First-principles data

[LAK on r²SCAN geometries] amorphous In-Ga-Zn oxide (In:Ga:Zn = 5:1:3), In atom (bonded to 6 O; 3.49 Å from the defect) at an O vacancy (charge 0; the missing O was bonded to 1 In, 1 Ga and 1 Zn; nearest metals Ga at 1.4 Å, Zn at 1.6 Å, In at 2.1 Å, Zn at 3.3 Å and Zn at 3.4 Å) (remark: such values missed their lab check, which had only other elements; a learned potential made the glass): quadrupole coupling C_Q of ¹¹⁵In = 120 MHz
[DFT-HSE06] wurtzite AlN (space group P63mc), Mn on Al's site, charge -1, spin 5/2, about C3v symmetry, nucleus: Al with 4 N at 1.89 Å, 4.99 Å from the atom with the most spin (remark: the isotropic part lacks core polarization): principal ²⁷Al hyperfine value (smallest in size) = 1.04 MHz, principal ²⁷Al hyperfine value (middle in size) = 1.04 MHz, principal ²⁷Al hyperfine value (largest in size) = 1.79 MHz
[DFT-PBEsol] Co (space group Fm-3m, No. 225), [100] tensile deformation with full transverse and shear relaxation (remark: not checked against measurements; approximate; only a few wavevectors were tested): true stress at the first instability (by a soft phonon) = 25.5 GPa, engineering tensile strain at the first instability = 13.1 %
[LAK + Landauer transport] Σ7 (41-50)[0001] symmetric tilt grain boundary in hcp Hf (remark: the same calculation in r2SCAN missed its lab check; may include another fault beside the boundary; a lower structure may exist; may depend on the cell's size; the boundary is a wide layer): specific resistance = 4.70 fΩ m², mean electron reflection probability = 70.4 %, Landauer conductance per area = 0.1498 ×10¹⁵ S/m²
[r²SCAN on HSE06 geometries] monoclinic Ga2O3, Ti–O complex (Ti_Ga–O_i), charge 0, spin 1/2, on the Ga site with 6 O at a mean 2.00 Å, about C1 symmetry, nucleus: Ti with 7 O at 1.92 to 2.22 Å, part of the defect, 1.93 Å from the atom with the most spin (remark: not checked against measurements; this charge is never the stable one): quadrupole coupling eQVzz/h of ⁴⁷Ti = 26.7 MHz
[PBE0-D3(BJ)/SMD//B3LYP-D4] the aqueous cleavage of the Zn-Se bond of Zn(OH)(H2O)2-SeH (a cluster model of ZnSe) by HCl, 3 further explicit waters, etchant at 1 mol/L, its parts already together, a path on which the metal first binds the new group (remark: this method missed its lab check; includes the metal's uptake of water; the metal may hold too few waters): Gibbs energy of the reactant complex relative to the separated reactants (25 °C) = -66.1 kJ/mol, Gibbs energy of the first transition state relative to the separated reactants (Zn-Cl forms, 25 °C) = -43.1 kJ/mol, Gibbs energy of the intermediate relative to the separated reactants (with the bond whole and a new group other than water on the metal, 25 °C) = -81.2 kJ/mol, Gibbs energy of the second transition state relative to the separated reactants (Zn-Se breaks, 25 °C) = -24.0 kJ/mol, Gibbs energy of the product complex relative to the separated reactants (25 °C) = -27.7 kJ/mol
[RPBE on r²SCAN geometries] V2AlC (space group P63/mmc), Pd migration by the vacancy mechanism, on Al's site, paired with a vacancy of Al (remark: not checked against measurements): solute-vacancy binding energy (positive if they attract) = -0.10 eV
[rev-vdW-DF2//r²SCAN+rVV10] Ge(111) with each top-layer Ge atom bearing one H, reaction Ge-H* + AlMe3 → Ge-AlMe2* + CH4 (ligand exchange on a hydrogen-ended surface), 1.25 nm² surface cell (remark: not checked against measurements): activation barrier (from the adsorbed state) = 0.78 eV, transition-state energy (relative to the separated reactants) = 0.34 eV, reverse barrier (from the adsorbed products) = 1.42 eV, overall barrier (largest rise from any state to a later one, desorption included) = 0.78 eV
[DFT-HSE06] m-ZrO2, Fe-on-Zr substitution (Fe_Zr), charge -2, spin 2, about C1 symmetry, nucleus: O with 3 Zr at 2.09 to 2.21 Å and 1 Fe at 2.29 Å, 2.29 Å from the atom with the most spin: net p spin on the atom (in its PAW sphere) = 0.019 electrons
[B3LYP-D4/C-PCM] cleavage of the Ga–P bond by HF in water for the Ga(OH)2(H2O)-PH2 cluster model of GaP, explicit solvation by 3 extra waters, 1 molar etchant, direct channel, not via an adduct (remark: this method missed its lab check; the metal has fewer neighbors than in many solids, so may react far more easily than its film; the metal may hold too few waters; ωB97M-V's barriers on metals are below measured ones): Gibbs energy rise at 25 °C (between the two points that set ωB97M-V's barrier) = 70.1 kJ/mol
[r²SCAN+rVV10] glassy Si2N2O, reaction Si-N + HCl → Si-Cl + H-N of one molecule with one Si-N bond, attack at Si bearing 1 O and 3 N, one 1.76 Å bond chosen as representative, leaving N attached to 3 Si with its other bonds 134° and 139° from it (remark: a learned potential made the glass): zero-point correction to the energy of the molecule beside the bond before it reacts (relative to the free gas and the empty glass) = 0.07 eV, zero-point correction to the transition-state energy (relative to the free gas and the empty glass) = 0.00 eV, zero-point correction to the reaction energy (from the free gas and the empty glass) = 0.18 eV
[DFT-r2SCAN] Ga3AlP4 (space group P-43m), Ti on Al's site, an ordered alloy (remark: the spin is unsure): unpaired electrons (charge +1) = 0.0, unpaired electrons (charge 0) = 1, unpaired electrons (charge -1) = 2, local moment on the Ti atom (charge 0, in its PAW sphere) = 0.81 μB, local moment on the Ti atom (charge -1, in its PAW sphere) = 1.35 μB
[r²SCAN+rVV10] unsupported (001) nanosheet comprising 6 cationic layers of orthorhombic Pca21-HfO2, polar axis c, 1×2 cell, with 2 × (OH⁻ added on the positive face and H⁺ added on the negative face), doped with 2 N for O and 1 O vacancy per 52 Å² cell, dopants in the middle layers (remark: not checked against measurements; the doped film is only metastable; includes a rearrangement of a face; sensitive to the arrangement of H; its sign can depend on which middle layer the dopants took): change on doping in the vacuum-level step (polarization's positive face minus polarization's negative face) = -0.31 eV
[ωB97M-V/SMD//B3LYP-D4 with 12 explicit outer waters] aqueous [Ta(C3H2O4)(C3H3O4)(OH)3]⁻, octahedral, singlet, ligand bound by 3 carboxyl O, protonated at carboxyl O; ligand, in any protonation state: malonate: total intrinsic atomic orbital charge on the outer waters = -0.16 e
[r²SCAN ΔSCF on r²SCAN+rVV10 geometries] hydroxylated α-Al2O3(1-102), with 4.1 terminal OH and 4.1 bridging OH per nm², Cl atom (bonded to Hf; accepting an H bond from O; one of 2 alike) of intact adsorbed HfCl4, coverage 0.82 per nm² (remark: not checked against measurements; a bond of the surface opens): core-level Cl 2p3/2 binding-energy shift (relative to Cl bonded to Hf in gaseous HfCl4) = -3.28 eV, initial-state part of the Cl 2p3/2 shift (relative to Cl bonded to Hf in gaseous HfCl4) = -2.28 eV, final-state (screening) part of the Cl 2p3/2 shift (relative to Cl bonded to Hf in gaseous HfCl4) = -1.00 eV
[DFT-r2SCAN] heavily Mn-doped 4H-SiC (P6_3mc) with 6.25% substitution on the C sublattice (3.0×10²¹ cm⁻³), neutral dopants in a periodic cell, on a hexagonal site adjacent to 4 Si, pure-host r2SCAN lattice, site symmetry m, spin-orbit coupling excluded (remark: not checked against measurements; another form is close in energy, and other methods may prefer it): shift of the valence band edge on doping (aligned at the host's cores) = -0.210 eV, spectral weight kept by the valence band edge = 69 %, share of the valence band edge on Mn = 5.6 %, spin splitting of the valence band edge (minority minus majority) = -0.002 eV
[LAK ΔSCF on r²SCAN geometries] a-InGaZnO4 at a low density of 4.75 g/cm³, Ga atom (neighbours O at 1.81, 1.84 and 1.92 Å; H at 1.63 Å; nearest metal Zn at 2.95 Å; 1.63 Å from the defect) at an O vacancy with one H 4.1 Å away (charge +1; as H on metal; the missing O was bonded to 2 Ga and 1 Zn; the metals nearest to the vacant site are Zn at 2.0 Å, Ga at 2.5 Å, Ga at 3.3 Å, In at 3.6 Å and In at 3.7 Å) (remark: not checked against measurements; a learned potential made the glass; includes a lasting rearrangement of the glass; without the cell's charged background, about 0.2 eV higher per unit of positive charge): core-level Ga 2p binding-energy shift (relative to its element's mean in the defect-free film) = 0.49 eV
[DFT-HSE06] a Si dangling bond (backed by three N) with added F near the interface of Si3N4 on the polar faces of Al0.25Ga0.75N, 5.1 Å into the amorphous Si3N4 from interface 2, the N face, (000-1), of Al0.25Ga0.75N against Si3N4 (remark: one site in one model; the site was built around H, so may be tight; a lower structure may be missing; not checked against measurements): binding energy (positive if bound) relative to interstitial F 4.7 Å into the amorphous Si3N4 (Fermi level at the VBM of Al0.25Ga0.75N) = 3.83 eV, binding energy (positive if bound) relative to interstitial F 4.7 Å into the amorphous Si3N4 (Fermi level at mid-gap of Al0.25Ga0.75N) = 3.82 eV, binding energy (positive if bound) relative to interstitial F 4.7 Å into the amorphous Si3N4 (Fermi level at the CBM of Al0.25Ga0.75N) = 1.41 eV
[RPBE on r²SCAN+rVV10 geometries] a shorted capacitor of polar (Pca21) Hf0.5Zr0.5O2 (111) between Rh(111) electrodes, 6 cation planes thick, ordered alloy, fcc Rh strained to fit the film, abrupt single-domain model, polarization counted from cubic fluorite, with 1/2 O removed and 1/2 F added for each outermost cation at its top interface, polarized away from the top interface (remark: not checked against measurements): out-of-plane electric field in the film (negative if it opposes the polarization) = 2.6 MV/cm
[HISS + transition-state theory with r²SCAN prefactors] interstitial O2 molecule in amorphous In-Ga-Zn oxide (In:Ga:Zn = 1:4:1), mean of void-adjacent sites (remark: a learned potential made the glass; not checked against measurements; it may sooner change its charge at most sites; a lower hop is often missed; one hop doesn't show how mobile it is): log10 of the lowest-barrier hop's rate per second (charge 0, O2 moves to another place, at 100 °C) = -19.2, log10 of the lowest-barrier hop's rate per second (charge 0, O2 moves to another place, at 250 °C) = -10.2, log10 of the lowest-barrier hop's rate per second (charge 0, O2 moves to another place, at 400 °C) = -5.2
[rev-vdW-DF2] bare ruthenium (0001) substrate, band of the symmetric stretch of H bonded to B and Ru (the lower in wavenumber of 2 such; one mode per cell) at the reacting site after the step BH3 → BH2* + H*, cell area 1.0 nm² (remark: such values missed their lab check in r2SCAN+rVV10; the product may have lower forms): harmonic wavenumber = 1840 cm-1
[DFT-PBEsol] polar orthorhombic (Pca21) ZrO2 with Ge on 6.25% of the cation sites and Ti on 6.25% of the cation sites, stress-free, one quasi-random Zr28Ge2Ti2O64 cell, lowest unconstrained path found for polarization reversal in 32 formula units (remark: not checked against measurements; the polar phase is strongly distorted; the path passes a structure below both polar states): switching barrier = 2.8 meV per formula unit
[PBEsol at r²SCAN's lattice] HfZrO4 (space group Pc), S on O's site, polar orthorhombic phase, Hf and Zr in alternate (001) planes, charge -1, at a 3-fold site of O, C1 symmetry, atom: the defect's S, with 2 Zr, 2 Hf and 5 O as neighbours: single-atom (Einstein) wavenumber (stiffest axis, with all other atoms held) = 475 cm-1
[r²SCAN+rVV10] Si–Co–Si-terminated CoSi2(111) dosed from the pristine state to 12.8 adsorbed O per nm², 1.10 nm² surface cell (remark: a rebuilt layer, which a real surface needn't reach): number of broken back bonds in the cell = 32